First-principles data

Task: estimate the r2SCAN result for FeHf₂ZrN₅ (Cm, No. 8).
Answer: density 8.93 g/cc, energy relative to competing phases 28 meV per atom, cohesive energy 6.67 eV atom⁻¹ and electronic DOS g(E_F) 0.04 per eV per atom

Task: estimate the r2SCAN result for CaCuSb (P6₃/mmc, No. 194).
Answer: theoretical band-gap energy 0.00 eV

Task: estimate the r2SCAN result for Cu₂ZnO₂ (P4₁2₁2, No. 92).
Answer: theoretical minimum direct band gap 0.72 eV

Q: What does r2SCAN give for Cr₃Ni₃Pd (Pbcm, No. 57)?
A: The maximum atomic magnetic moment μ_max is 2.90 μ_B, the magnetization is 0.00 T and the magnitude of the spin polarization at the Fermi level is 0.00 %.

Q: What does r2SCAN+U+rVV10 give for TiNb₃O₆ (R3̄, No. 148)?
A: The modulus of rigidity (G) is 79 GPa and the E is 205 GPa.

Q: What does r2SCAN give for CrGe₄ (P3̄m1, No. 164)?
A: The formation energy from the elements is 0.02 eV atom⁻¹.

Task: estimate the r2SCAN result for Ni₆PdPt (Fm3̄m, No. 225).
Answer: density 11.47 g/cc, energy relative to competing phases 16 meV per atom, cohesive energy 4.74 eV atom⁻¹ and electronic DOS g(E_F) 1.17 per eV per atom

Q: What does r2SCAN+rVV10 give for AuNbSbTe₄ (Cc, No. 9)?
A: The net spin moment is 0.00 μB/atom.